Formula; Symmetry; System; Method; Remark; Result
Ti2MoGe2Si4; C222, No. 21; -1.5% equibiaxial strain in (100); DFT (PBEsol); -; volume 13.8 Å³/atom
C16H20S2; P-1, No. 2; pressure: 4 GPa; vdW-DF3-opt2; -; theoretical smallest direct gap 2.164 eV
Mg6CuGa; Amm2, No. 38; +1.5% shear, axes [100] and [010]; DFT (PBEsol); doubtful: the k-mesh, or the interpolation on it, may be too coarse; density of states within about 0.2 eV of the Fermi level 0.292 states/eV per atom
Co4LiIn3; P4/mmm, No. 123; -; r2SCAN+rVV10; -; volume 14.1 Å³/atom